Simulation summary

crystal	symmetry	case	method	remark	result
SnC7	P-43m	-	MACE-MPA-0 (machine-learned potential)	-	bulk modulus 215 GPa
In2Hg2Sr	I4/mmm	(100) face, 6.9 Å thick film	DFT (PBEsol)	-	surface energy 0.71 J/m2
MoIr5	C2/m	(110) surface, 10.4 Å film	PET-OMAD-S (machine-learned potential)	-	surface energy 3.31 J/m2
Fe5Pt	R-3m	-	EAM (force field)	not the ground state	volume 14.6 Å³/atom